Within MACE-MPA-0 (machine-learned potential), an Au-for-Mg substitution in rhombohedral magnesium titanium aluminum sulfide (Mg2Ti3AlS8) (R-3m, #166) (sublattice concentration 1/4) is found to have a substitution energy of 1.96 eV.